At the PBEsol+SOC level, trigonal ScBP<sub>2</sub> in P-3m1 shows a theoretical bandgap of 0.00 eV.
At the PET-OMAD-S (machine-learned potential) level, antifluorite K<sub>2</sub>O (+1.6% uniaxial strain along [111]) shows an energy relative to the unstrained structure of 0.319 meV per atom and a uniaxial stress (+ tensile, − compressive) of 0.289 GPa.
At the PBEsol level, tetragonal AuAg<sub>9</sub>In<sub>2</sub> in P4/mmm (remark: doubtful) shows a density of states within about 0.4 eV of the Fermi energy of 0.254 states/eV per atom.
According to PBE, orthorhombic TiCuAl<sub>2</sub> in Imm2 has a mass density of 4.537 g/cm3, an average nearest-neighbor distance of 2.664 Å, a cell parameter a of 2.742 Å, a b of 8.873 Å, a unit cell dimension c of 4.975 Å and a ⟨d⟩ from the Ti site to its 12 NNs of 2.793 Å.